compound; symmetry; case; method; remark; result; measured
AlAuTe2; P3m1; -2.4% biaxial strain in the (0001) plane; MACE-MPA-0 (machine-learned potential); -; volume 31 Å3/atom; -
AlAu; R-3m; -; GGA-PBEsol; doubtful; ⟨vF⟩ 10.57 10⁵ m/s; -
Ni2Co3Si10; Immm; -; GFN1-xTB (tight binding); -; volume 14 Å3/atom; -
AlInO3; R32; +0.5% biaxial strain in the (0001) plane; revPBE+D3(BJ); -; "energy difference ΔE with respect to the unstrained lattice 0.744 meV per atom; ⟨σ∥⟩ (tension positive) 2.132 GPa"; -
ordered Ge0.5Si0.5C; P-4m2; -; MS2; -; calculated E_gap 1.7 eV; -
HfVS2Se2; -; sheet; PW91; -; "DOS near EF (about ±0.2 eV) 0.436 states/eV per atom; spin polarization around the Fermi energy 83.64 %; largest local magnetic moment (spin contribution) 1.129 μB"; -
ordered MoS0.5Te1.5; P3m1; -2% biaxial strain in the (0001) plane; rev-vdW-DF2; -; strain perpendicular to the (0001) plane 0.992 %; -
ordered Cd0.5Zn0.5Te; R3m; -; Stillinger-Weber (force field); -; lowest zone-center optical phonon frequency (negative if imaginary) 54.02 1/cm; -
TaMoCN; R3m; -; GGA-PBE; -; volume 11 Å3/atom; -
TiGeO4; Cmmm; +1% biaxial strain in the (010) plane; GGA-PBEsol; -; "energy difference ΔE with respect to the unstrained lattice 3.655 meV per atom; ⟨σ∥⟩ (tension positive) 6.240 GPa"; -
Mg2Cd2SeTe3; Fmm2; -; r²SCAN; -; "a-axis lattice constant 9.055 angstrom; cell parameter along the b axis 9.061 angstrom; lattice parameter c 12.71 angstrom; ρ_calc 4.683 g/cm³; mean NN distance 2.690 angstrom"; -
AlCoBi2O6; Pmm2; -; RPBE; not the ground state; calculated E_gap 0.3 eV; -
wurtzite MgO; P6_3mc; -; GGA-PBEsol; -; "lowest zone-center optical phonon frequency (negative if imaginary) 192.2 1/cm; direction-averaged optical dielectric constant 3.010"; MgO (Fm-3m): electronic permittivity = 2.945
BiSb5Te6; P3m1; +1.6% biaxial strain in the (0001) plane; PET-OMAD-S+D3(BJ) (machine-learned potential); -; "energy difference ΔE with respect to the unstrained lattice 1.827 meV per atom; ⟨σ∥⟩ (tension positive) 0.595 GPa"; -
Al2BiYO6; I-42m; -; r²SCAN; -; volume 10 Å3/atom; -
K4TeO5; P-1; -; revPBE+D3(BJ); doubtful: it includes the strain energy of another functional's geometry; formation enthalpy -1.5 eV per atom; -